- OH-terminated m-HfO₂(1̄11) (terminal OH: 2.3 nm⁻², bridging OH: 2.3 nm⁻²), surface Hf atom (bonded to 6 O, and to O of the adsorbate; 1.8 Å below the adsorbate-free surface's top heavy atom) beside intact adsorbed SiMe3(OH), 0.76 nm⁻² coverage: r²SCAN ΔSCF on r²SCAN+rVV10 geometries (remark: its lab check passed, but had no case like this; less sure for a transition metal in a compound) core-level Hf 4f7/2 binding-energy shift (relative to the substrate's own line) 0.19 eV, initial-state part of the Hf 4f7/2 shift (relative to the substrate's own line) 0.13 eV, final-state (screening) part of the Hf 4f7/2 shift (relative to the substrate's own line) 0.06 eV